{"compound": "H interstitial in amorphous Ga-Zn-O (Ga:Zn = 1:2)", "method": "HSE06 hybrid DFT", "remark": "a learned potential made the glass; not checked against measurements; some of its traps are shallow in r2SCAN, and may ionise in a larger cell", "standard deviation across sites of the energy of a hydroxyl next to two trapped electrons relative to the hydride in charge state -1 [eV]": 0.26}
{"compound": "Si", "space_group": "Fd-3m", "system": "(111)[11-2] shear at a constant hydrostatic pressure of 4 GPa, other stress components relaxed, stress and strain relative to the hydrostatic state", "method": "HSE06 on r²SCAN geometries", "remark": "not checked against measurements; a rough estimate, from a coarse k-mesh", "ideal shear strength (estimated at the r2SCAN peak strain) [GPa]": 8.61}
{"compound": "Sn4Zr5", "space_group": "P63/mcm", "system": "geometry optimized at the r²SCAN level", "method": "HSE06 hybrid DFT", "(ρ₀λ)_a, constant mean free path [×10⁻¹⁶ Ω m²]": 30.9, "ρ₀λ product along c (constant mean free path approximation) [×10⁻¹⁶ Ω m²]": 15.3, "ρλ product (constant mean free path, from the direction-averaged conductivity) [×10⁻¹⁶ Ω m²]": 23.1}
{"compound": "freestanding (101)-oriented HfO2 thin film 3 cation layers thick, cut from the ferroelectric orthorhombic Pca2_1 phase", "system": "polar axis along c, clean surfaces, labeled by the as-cut polarization", "method": "r²SCAN+rVV10", "remark": "not checked against measurements; the film left that phase as it relaxed, and what it became depends on the search", "surface excess energy per unit area relative to the parent crystal, averaged over both sides [J/m^2]": 1.990, "energy above the bulk monoclinic (P21/c) polymorph [meV per cation]": 1551.5, "vacuum level step across the film (positive-polarization side minus negative-polarization side) [eV]": 0.00}
{"compound": "unsupported (010) thin film of β-phase (C2/m) Ga2O3 with a thickness of 10 cation layers", "system": "NH3 adsorbed on both surfaces at 2 per 69 Å² each, indexed to lattice parameters 12.2, 3.0 and 5.8 Å", "method": "r²SCAN+rVV10", "remark": "not checked against measurements; sensitive to the arrangement of H", "absolute value of the vacuum-level discontinuity across the film [eV]": 0.00}
{"compound": "the reactant complex of the gas-phase insertion PtCl2(CO)2 + SiH2 → Pt(SiH2Cl)Cl(CO)2", "system": "singlet", "method": "r²SCAN-D4//ωB97X-D3(BJ)", "remark": "not checked against measurements", "enthalpy relative to the separated reactants at 298 K [kJ mol⁻¹]": -85.5}
{"compound": "reaction Ir(Me-amd)(CO)* → Ir(Me-amd)* + CO* on Al/Ir-terminated IrAl(110)", "system": "Me-amd: N,N'-dimethylacetamidinate", "method": "harmonic transition-state theory on rev-vdW-DF2", "remark": "this method missed its lab check on barriers", "200 °C forward rate constant, log10(k/s⁻¹)": 1.1, "300 °C forward rate constant, log10(k/s⁻¹)": 3.2, "400 °C forward rate constant, log10(k/s⁻¹)": 4.6, "log10 of the site-normalized backward rate constant in s⁻¹ at unit coverages, 300 °C": 4.8}
{"compound": "β-N4Si3", "space_group": "P63/m", "system": "Pt interstitial defect (Pt_i), charge +1, spin 1/2, about Ci symmetry, nucleus: Pt with 6 N at 2.40 to 2.67 Å, part of the defect and with the most spin", "method": "HSE06 hybrid DFT", "remark": "transition-metal guests' couplings missed their lab check; much of the isotropic part may be the PAW potential's error; the orbital term is left out, and may be large", "isotropic hyperfine interaction a_iso with platinum-195 [MHz]": -2382}
{"compound": "the gas-phase reaction BH2N(CH3)2 → BH2N(CH2)(CH3) + H", "method": "a collision-limit estimate on CCSD(T)//PBE0-D3(BJ) with Lindemann falloff", "remark": "not checked against measurements", "upper bound on the rate constant as log10(k/s⁻¹), 300 °C, 100 Pa N2": -18.5}
{"compound": "an O vacancy with added 2 H near the interface of amorphous HfO2 on amorphous In2O3", "system": "0.0 Å into the amorphous HfO2 from interface 1", "method": "r2SCAN meta-GGA", "remark": "one site in one model; a lower structure may be missing; the passivant doesn't stay bonded at the defect; a nearby site is lower; a lower state of another sort isn't counted; its depth differs with its charge; not checked against measurements", "E_bind(2 H) referenced to free atoms, positive for binding, at E_F = E_V of a-In2O3 [eV]": 8.86, "E_B (positive = exothermic binding) from 2 atomic H, midgap E_F in a-In2O3 [eV]": 7.73, "binding energy of 2 H relative to free atoms (positive = bound), with the Fermi level at the conduction band minimum of amorphous In2O3 [eV]": 6.61}
{"compound": "amorphous SiO2 with 4.1 OH/nm²", "system": "reaction Ru(tmm)(CO)3 → Ru(tmm)(CO)2* + CO (Ru(tmm)(CO)3 = tricarbonyl(trimethylenemethane)ruthenium) at a full inhibitor layer of 1,3-dimethylimidazol-2-ylidene (bound by IMe + H* → C5H9N2*; 0.7 per nm²), A = 1.45 nm², P = 10 Pa", "method": "transition-state theory on optB88-vdW//r²SCAN+rVV10", "remark": "not checked against measurements; from a constrained structure, not a true saddle; one patch of a glass that a learned potential made; the slab has a lower form; with estimated vibrations", "log₁₀ of the net reaction rate per surface site (s⁻¹) at 150 °C, side reactions ignored": -11.0, "log₁₀ of the net reaction rate per surface site (s⁻¹) at 250 °C, side reactions ignored": -9.2, "log₁₀ of the net reaction rate per surface site (s⁻¹) at 350 °C, side reactions ignored": -8.0}
{"compound": "amorphous InGaZnO4 with 6.9 OH/nm²", "system": "reaction O-AlMe(OiPr)* + H2O → O-Al(OH)(OiPr)* + CH4 (co-reactant's ligand exchange; following O-H* + AlMe2(OiPr) → O-AlMe(OiPr)* + CH4; the grafted Al is bonded to two O of the surface), A = 1.16 nm² per surface cell", "method": "transition-state theory on RPBE//r²SCAN+rVV10", "remark": "r2SCAN+rVV10 missed its lab check on barriers; one patch of a glass that a learned potential made", "common logarithm of the barrier-crossing frequency per free site, in s⁻¹, from the gas at 1 Torr and 100 °C": -9.3, "common logarithm of the barrier-crossing frequency per free site, in s⁻¹, from the gas at 1 Torr and 200 °C": -6.9, "common logarithm of the barrier-crossing frequency per free site, in s⁻¹, from the gas at 1 Torr and 300 °C": -5.4, "common logarithm of the barrier-crossing frequency per free site, in s⁻¹, from the gas at 1 Torr and 400 °C": -4.3, "common logarithm of the rate constant in s⁻¹ for the adsorbed reactant to cross the barrier at 100 °C": -0.9, "common logarithm of the rate constant in s⁻¹ for the adsorbed reactant to cross the barrier at 200 °C": 1.9}
{"compound": "Ge(100)-(2×1) with H-Ge-Ge-H surface dimers (one H per dimer atom)", "system": "reaction PCl3 → PCl2* + Cl*, A = 1.28 nm², P = 10 Pa", "method": "transition-state theory on HSE06-D3(BJ)//r²SCAN+rVV10", "remark": "r2SCAN+rVV10 missed its lab check on sticking probabilities; a lower path may exist; a structure isn't fully relaxed; other bonds change too; the product can fall back, so it assumes a further step that takes 1 s; the saddle may be that of another motion; with estimated vibrations", "log₁₀ of the net reaction rate per surface site (s⁻¹) at 150 °C, side reactions ignored": -22.7, "log₁₀ of the net reaction rate per surface site (s⁻¹) at 250 °C, side reactions ignored": -18.2, "log₁₀ of the net reaction rate per surface site (s⁻¹) at 350 °C, side reactions ignored": -15.2, "log₁₀ of the net reaction rate per surface site (s⁻¹) at 450 °C, side reactions ignored": -13.1}
{"compound": "free-standing monolayer 1H-MoS2 at 6% biaxial tension with two S vacancies, one in each face and as close as possible, plus one adsorbed Ti atom", "system": "adatom at its binding site", "method": "r²SCAN+rVV10", "remark": "this method missed its lab check", "vertical distance from the sheet midplane [Å]": 1.58}
{"compound": "ZnZr2", "space_group": "I4/mmm", "system": "geometry optimized at the r²SCAN level", "method": "r2SCAN meta-GGA", "remark": "the lattice has imaginary phonons at 295 K in one or more functionals", "(ρ₀λ)_a, constant mean free path [×10⁻¹⁶ Ω m²]": 10.4, "ρ₀λ product along c (constant mean free path approximation) [×10⁻¹⁶ Ω m²]": 16.3, "ρλ product (constant mean free path, from the direction-averaged conductivity) [×10⁻¹⁶ Ω m²]": 11.8}
{"compound": "CH2CNH on Rh(111)", "method": "detailed balance with unit sticking on RPBE//rev-vdW-DF2", "remark": "the same calculation in rev-vdW-DF2 missed its lab check on binding energies", "log10 of the desorption rate constant in s⁻¹ at 200 °C": 5.9, "log10 of the desorption rate constant in s⁻¹ at 300 °C": 8.1, "log10 of the desorption rate constant in s⁻¹ at 400 °C": 9.6}
{"compound": "ZB AsGa", "system": "vacancy-Si pair (V_As–Si_As), in the q = 0 charge state", "method": "r2SCAN meta-GGA", "q_Bader(Ga) for one atom 1.6 Å from the defect center [e]": 0.37, "q_Bader(Ga) for one atom 3.0 Å from the defect center [e]": 0.44, "2-atom average of the Ga net atomic charge (Bader) at 3.1 Å from the defect center [e]": 0.51, "q_Bader(As) for one atom 3.3 Å from the defect center [e]": -0.64, "q_Bader(Ga) for one atom 3.5 Å from the defect center [e]": 0.61, "q_Bader(Ga) for one atom 3.8 Å from the defect center [e]": 0.42}
{"compound": "an isolated pair of neutral Na and Pd atoms", "system": "lowest electronic state found, relative to the separate atoms", "method": "scalar-relativistic ωB97M-V", "remark": "not checked against measurements", "pair potential V(r) at r = 1.1 Å [eV]": 54.40, "pair potential V(r) at r = 1.2 Å [eV]": 34.53, "pair potential V(r) at r = 1.3 Å [eV]": 21.84, "pair potential V(r) at r = 1.4 Å [eV]": 13.87, "pair potential V(r) at r = 1.5 Å [eV]": 8.839, "pair potential V(r) at r = 1.6 Å [eV]": 5.604}
{"compound": "gas-phase reaction Al(C2H5)Cl2 → AlHCl2 + C2H4", "method": "transition-state theory on ωB97M-V//PBE0-D3(BJ) with Lindemann falloff", "remark": "this method missed its lab check on main-group rates", "log10 of the rate constant in s⁻¹ at 300 °C in 100 Pa of N2": -1.9}
{"compound": "gas-phase dissociation SeMe(SiH3) → Se(SiH3) + CH3", "method": "r²SCAN-D4//ωB97X-D3(BJ)", "remark": "not checked against measurements", "bond dissociation energy at 0 K [eV]": 2.45}
{"compound": "t-HfO2 (space group P42/nmc) co-doped with 12.5% Gd and 6.25% Ce on cation sites plus 3.12% compensating V_O per O site", "system": "σ = 0, single SQS configuration, Hf26Gd4Ce2O62", "method": "r²SCAN+rVV10", "remark": "not checked against measurements; the tetragonal cell is distorted, and is tetragonal only on average", "pseudocubic short-axis length [Å]": 5.122, "intermediate edge length of the pseudocubic cell [Å]": 5.128, "pseudocubic long-axis length [Å]": 5.209}
{"compound": "gas-phase oxidative addition MoCp2 + CH3OH → MoH(CH3O)Cp2", "method": "transition-state theory with Eckart tunneling on r²SCAN-D4//ωB97X-D3(BJ)", "remark": "the same calculation in ωB97M-V missed its lab check on rates; needs a change of spin, so may be far slower; may be far slower at low pressure", "common logarithm of the limiting high-pressure second-order rate constant in cm³/(molecule·s) at 100 °C via the singlet pathway": -19.2, "common logarithm of the limiting high-pressure second-order rate constant in cm³/(molecule·s) at 200 °C via the singlet pathway": -18.5, "common logarithm of the limiting high-pressure second-order rate constant in cm³/(molecule·s) at 300 °C via the singlet pathway": -17.9, "common logarithm of the limiting high-pressure second-order rate constant in cm³/(molecule·s) at 400 °C via the singlet pathway": -17.4}
{"compound": "one Na atom on free-standing pristine monolayer GaS", "method": "HSE06+rVV10 on r²SCAN+rVV10 geometries", "remark": "the same calculation in r2SCAN+rVV10 missed its lab check", "binding energy at the most stable site, relative to the free atom (positive = bound) [eV]": 0.81, "E_TS − E_free atom for penetration through the sheet [eV]": 1.51}
{"compound": "gas-phase dissociation RuMe(CO)⁻ → Ru(CO)⁻ + CH3", "method": "ωB97M-V//ωB97X-D3(BJ)", "remark": "not checked against measurements; a ground state's spin is unsure", "reaction energy for dissociation at 0 K [eV]": 2.49}
{"compound": "Si(NH2)3 + Cl⁺ + 2e⁻ channel in the electron ionization of gas-phase SiCl(NH2)3", "method": "ωB97M-V//ωB97X-D3(BJ)", "remark": "not checked against measurements", "reaction threshold energy from thermochemistry at 0 K [eV]": 18.19}
{"compound": "gas-phase reaction CdEt2 → CdHEt + C2H4", "method": "transition-state theory on ωB97M(2)//PBE0-D3(BJ)", "remark": "not checked against measurements", "lg(k∞/s⁻¹) at T = 200 °C": -10.8, "lg(k∞/s⁻¹) at T = 300 °C": -6.6, "lg(k∞/s⁻¹) at T = 400 °C": -3.6}
{"compound": "interface-adjacent O vacancy for o-Hf0.5Zr0.5O2(100) on a-SiO2", "system": "1.8 Å into the amorphous SiO2 from interface 1, total charge 0, reaction: Si-Si + a free H atom → Si• + H-Si, or a bridge of H", "method": "r²SCAN+rVV10", "remark": "one path at one site in one model; an end point may not be fully relaxed; may include a change elsewhere in the stack; more than one step, with one saddle converged; not checked against measurements", "ΔE‡ (forward) [eV]": 0.03}
{"compound": "amorphous multicomponent oxide with In, Ga and Zn cations in a mole ratio of 4:2:3", "system": "O atom (bonded to 2 In, 1 Ga and 1 Zn; to 3 In and 1 Zn without the defect; 2.10 Å from the defect) at an O vacancy (charge +2; the missing O was bonded to 1 Ga and 2 Zn; nearest metals Zn at 2.0 Å, Ga at 2.1 Å, Zn at 2.3 Å, In at 3.5 Å and Ga at 3.6 Å)", "method": "LAK on r²SCAN geometries", "remark": "such values missed their lab check; a learned potential made the glass", "¹⁷O C_Q [MHz]": 3.10}
{"compound": "amorphous Ta2O5 with 4.7 OH/nm²", "system": "methoxo(methyl)bis(methylcyclopentadienyl)hafnium adsorbed, A = 1.27 nm² per cell", "method": "r²SCAN+rVV10", "remark": "one patch of a glass that a learned potential made; the adsorbed molecule has a nearly broken bond; the slab has a lower form", "closest approach of the molecule's O to any surface Ta atom [Å]": 2.02, "closest approach of the molecule's Hf to any surface O atom [Å]": 2.19, "maximum relative elongation of the molecule's Hf–O bonds on adsorption [%]": 21, "Q_Bader(adsorbate) [e]": 0.16}
{"compound": "In2O3 (amorphous)", "system": "O atom (neighbours In at 2.04 Å (which has 4 O), In at 2.08 Å (6 O), In at 2.15 Å (5 O); 2.31 Å from the defect) at an O vacancy (charge 0; the missing O was bonded to 4 In; nearest metals In at 1.8 Å, In at 2.0 Å, In at 2.6 Å, In at 3.0 Å and In at 3.7 Å)", "method": "HSE06 on r²SCAN geometries", "remark": "such values missed their lab check; a learned potential made the glass; it may ionize in a larger cell", "¹⁷O C_Q [MHz]": 3.92, "electric-field-gradient (EFG) asymmetry η": 0.53}
{"compound": "CH3C/Al3Ti(110) adlayer system with Al termination", "system": "in-plane cell area 1.4 nm²", "method": "r²SCAN+rVV10//rev-vdW-DF2", "remark": "not checked against measurements", "mean energy of formation per adsorbate from CH4(g) and H2(g) at 0.7 per nm² [eV]": 2.18, "mean energy of formation per adsorbate from CH4(g) and H2(g) at 2.9 per nm² [eV]": 2.22, "mean energy of formation per adsorbate from CH4(g) and H2(g) at 4.3 per nm² [eV]": 2.26, "mean energy of formation per adsorbate from CH4(g) and H2(g) at 5.0 per nm² [eV]": 2.32}
{"compound": "amorphous phase of Si2N2O", "system": "reaction Si-O + NH3 → Si-NH2 + H-O of one molecule with one Si-O bond, at the saddle point, single site chosen for low TS energy (bond length 1.63 Å, attacked Si bound to 3 O and 1 N, leaving O bound to 2 Si at 122° to the reacting bond)", "method": "r²SCAN+rVV10", "remark": "a learned potential made the glass; the attacked bond doesn't fully break", "net Bader charge of the silicon atom under attack [e]": 3.18, "partial charge (Bader) on the leaving O [e]": -1.55, "Bader charge of the nitrogen from the molecule [e]": -1.58, "transferred-H Bader charge [e]": 0.63}